Computed values

the reaction HCN* → CH* + N* on Ru(0001) | RPBE//rev-vdW-DF2 (remark: not checked against measurements) | surface reaction energy ΔE, each adsorbate in its own cell: -1.07 eV